formula; system; method; remark; surface-normal kinetic energy of the escaping fragment at 158.71 fs [eV]; surface-normal kinetic energy of the escaping fragment at 197.01 fs [eV]; surface-normal kinetic energy of the escaping fragment at 240.72 fs [eV]
Cl-substituted a-HfO₂ that started with 6.7 OH per nm², with 6.7 Cl per nm² replacing OH; recoil ejection of HfCl from the surface, centre-of-mass kick of 15.26 eV on HfCl along the outward normal, anchored by 2 Hf-O and 3 Hf-Cl bonds, Hf 2.37 Å under the highest atom, 1.19 nm² cell, 0 K, one trajectory, fragment defined as the kicked atoms plus attached ligands, excluding any that came off; r²SCAN molecular dynamics; a learned potential made the glass; 2.52; 1.48; 1.03